Simulation summary

When cubic Laves phase LaIr2 (r2SCAN structure) is calculated with LAK, the Fermi velocity averaged over the Fermi surface is 3.97 ×10⁵ m/s.

We ran ωB97M(2) with measured sublimation enthalpies and rev-vdW-DF2's formation energy of the solid on the gas-to-solid reaction forming one TiSi2(s) from TiI4(g) and 4 SiH3N(CH3)2(g), with 4 CH3NCH2(g), 2 SiI2(g) and 8 H2(g) as by-products (remark: the same calculation in ωB97M-V missed its lab check) and found that its ΔH_298K for the reaction is 8.07 eV.